Simulation summary

| Formula | Symmetry | Functional | Remark | Result | lab value |
|---|---|---|---|---|---|
| cubic Hf3N4 | I-43d | r²SCAN+D4 | - | G<sub>iso</sub> 123 GPa; Young's modulus (isotropic average) 311 GPa; Poisson's ratio (polycrystalline average) 0.267; second-order elastic constant C<sub>11</sub> 416 GPa; second-order elastic constant C<sub>12</sub> 127 GPa; second-order elastic constant C<sub>13</sub> 127 GPa | - |
| tarapacaite (K<sub>2</sub>CrO<sub>4</sub>) | - | r²SCAN0 | - | static dielectric constant κ 7.0 | static permittivity 7.3 (298 K, at 60 MHz) |
| Ni2VGa | Fm-3m | HSE06 hybrid DFT | - | formation energy per atom -0.34 eV/atom | - |
| KH<sub>3</sub>Se<sub>2</sub>O<sub>6</sub> | Pbcn, no. 60 | DFT (PBE) | - | formation energy per atom -1.05 eV/atom | formation enthalpy -1329.1 kJ/mol (polycrystal, 298.15 K, solution calorimetry) |
| hexagonal P<sub>4</sub>O<sub>10</sub> | - | PBE+D3 | - | formation energy per atom -1.93 eV/atom | formation enthalpy -713.2 kcal/mol (hexagonal (H form), 298 K) |
| BaGa2Ge2O8 | P21/c | PBE+D3 | - | lattice parameter a 8.847 Å; length of lattice vector b 10.006 Å; lattice parameter c 9.362 Å; lattice parameter β 90.34 degrees | - |
| Ba2NiWO6 | Fm-3m | r²SCAN+D3 | in its own antiferromagnetic order | total magnetic moment per atom 0.00 Bohr magnetons per atom | - |
| alpha-Mg<sub>3</sub>Bi<sub>2</sub> | P-3m1, no. 164 | OFR2 | - | second-order elastic constant C<sub>33</sub> 78.1 GPa; second-order elastic constant C<sub>44</sub> 16.2 GPa; second-order elastic constant C<sub>66</sub> 16.4 GPa | - |
| rock-salt EuS | Fm-3m, no. 225 | optB86b-vdW | - | P-wave velocity 4.27 km s⁻¹; transverse sound velocity 2.59 km s⁻¹; Debye temperature θ<sub>D</sub> 287 K | Debye temperature 262 K (cubic) |
| Sr<sub>3</sub>Cu<sub>2</sub>Sc<sub>2</sub>O<sub>5</sub>S<sub>2</sub> | I4/mmm, no. 139 | r2SCAN meta-GGA | - | cohesion energy 5.60 eV/atom | - |
| NaCl-type UN | - | BEEF-vdW, with its ensemble's spread | - | formation energy per atom -1.30 eV/atom | formation enthalpy -294.6 kJ/mol (298 K) |
| L12 ScAl<sub>3</sub> | - | B3LYP | - | atomic volume 17.5 Å³ per atom | - |